When NbWV2S8 (niobium tungsten vanadium sulfide) (space group P3m1) is calculated with PBEsol+DMFT, the maximum PM-phase persistent d-shell moment is 0.509 μB and the largest instantaneous d-shell moment m_inst is 1.817 μB.
When neutral interstitial Cs (Cs_i) in Cs3GeF7 (space group P4/mbm) (44-atom cell) is calculated with r2SCAN+D3(BJ), the theoretical widest band gap in the vicinity of the Fermi level is 2.800 eV and the theoretical E_LUMO − E_HOMO is 1.511 eV.
We ran r2SCANh on SnPt2S4Se2 (space group P3m1) and found that its theoretical widest band gap in the vicinity of the Fermi level is 1.358 eV and its theoretical E_LUMO − E_HOMO is 1.358 eV.
When the Mo-Fe-Pt compound MoFePt14 (space group P4/mmm) is calculated with DFT-PBEsol, the density of states within about 0.4 eV of the Fermi energy is 1.073 states/eV per atom, the spin polarization around the Fermi energy is -2.64 % and the largest atomic spin magnetic moment is 3.286 μB.